Calculated properties

At the PBEsol level, a freestanding sheet of Sn2SSe (uniaxial strain of +1.6% in the sheet plane, transverse to the shortest primitive vector) shows an IP of 4.53 eV.

According to PBEsol, a sheet of InS has an IP of 6.40 eV.

According to r2SCAN, a sheet of GeSnS2Se2 has an IP of 6.24 eV.

According to HSE06, a freestanding sheet of MoSSe (remark: doubtful) has an IP of 6.45 eV.

According to LDA, a freestanding sheet of Ge2NCl has an IP of 4.98 eV.

According to HSE03, a freestanding sheet of PtSSe (remark: doubtful) has an IP of 6.85 eV.

According to revPBE, a freestanding sheet of ZrTe2O8 (same cell size and shape as ZrMo2O8) has an IP of 8.85 eV.

According to LDA, a freestanding sheet of Bi2S3 (in-plane strain: +2%, biaxial) has an IP of 6.02 eV.

At the HSE06@PBE level, a freestanding sheet of MoSeTe (uniaxial strain of +0.75% in the sheet plane, transverse to the shortest primitive vector) (remark: doubtful) shows an IP of 5.57 eV.

According to PBE, a freestanding sheet of SnSe2 has an IP of 6.05 eV.

At the revPBE+D3(BJ) level, a freestanding sheet of GaS (uniaxial strain of +1.6% in the sheet plane, transverse to the shortest primitive vector) shows an IP of 6.21 eV.

According to HSE06@PBE, a sheet of Mo2SSe3 (remark: doubtful) has an IP of 5.38 eV.

According to HSE06, a sheet of WMoS4 (+0.75% uniaxial strain in its plane, at right angles to a shortest lattice vector) has an IP of 6.28 eV.

According to r2SCAN, a freestanding sheet of In3Se2S (in-plane strain: +1.5%, biaxial) (remark: doubtful) has an IP of 6.29 eV.

According to PBEsol, a freestanding sheet of AlTe has an IP of 4.84 eV.

At the PBEsol level, a freestanding sheet of Hf2ZrS3Se3 shows an IP of 5.92 eV.

According to PBEsol, a freestanding sheet of InSbSe3 (remark: doubtful) has an IP of 5.31 eV.

At the PBE level, a freestanding sheet of MoSTe (remark: doubtful) shows an IP of 5.67 eV.

At the HSE06 level, a sheet of Bi2SeTe2 (remark: doubtful) shows an IP of 6.23 eV.

At the LDA level, a freestanding sheet of SnS2 shows an IP of 6.88 eV.

At the PBE level, a freestanding sheet of PbS shows an IP of 4.50 eV.

According to PBEsol, a freestanding sheet of SnCdBi4Te8 (remark: doubtful) has an IP of 5.29 eV.

At the LDA level, a sheet of AlN shows an IP of 5.63 eV.

At the r2SCAN level, a freestanding sheet of BiSbI6 shows an IP of 6.50 eV.